With r2SCAN+D3(BJ)-ATM, we obtain for a La dopant on a Sr site in VTiSrO5 (space group C2/c) (1 in 4) (remark: doubtful: it includes the strain energy of another functional's geometry) a substitution energy of -1.01 eV.
Calculations on Sn substituting for Al in AlBiS2 (space group C2/m) (1 in 8) with rVV10 (remark: doubtful: it includes the strain energy of another functional's geometry) yield a substitution energy of 2.30 eV.
Calculations on a Ge dopant on a Zn site (site 2 of 3) in Mo2Zn3O9 (space group P21/m) (1 in 6) with DFT-PBEsol yield a substitution energy of 1.43 eV.
With OFR2, we obtain for Cu substituting for Au (3-fold site) in Sr3Au4Al2 (space group C2/m) (1 in 12) (remark: doubtful: it includes the strain energy of another functional's geometry) a substitution energy of 1.27 eV.